HSE06 predicts that Y on Zr's site next to a vacancy of O in monoclinic ZrO2 [P21/c] (in its lowest form at each charge) (remark: not checked against measurements) has an E$_{f}$(strained) − E$_{f}$(unstrained) for q = -1 at E$_{F}$ = E$_{VBM}$, hydrostatic ΔV/V$_{0}$ = -1.5% of 90 meV, an E$_{f}$(strained) − E$_{f}$(unstrained) for q = -1 at E$_{F}$ = E$_{VBM}$, hydrostatic ΔV/V$_{0}$ = +1.5% of -74 meV, a strain-induced shift in formation energy under -2% in-plane biaxial strain on (001), q = -1, E$_{F}$ = E$_{VBM}$ of 193 meV, a strain-induced shift in formation energy under +2% in-plane biaxial strain on (001), q = -1, E$_{F}$ = E$_{VBM}$ of -176 meV, a ΔE^f (q = -1, E$_{F}$ = E$_{v}$, σ ∥ [100], ε = -1%) of 52 meV and a ΔE^f (q = -1, E$_{F}$ = E$_{v}$, σ ∥ [100], ε = +1%) of -52 meV.